Computed values

monoclinic ZrSc₂ (space group #12), (401)-oriented surface / r²SCAN / work function 3.18 eV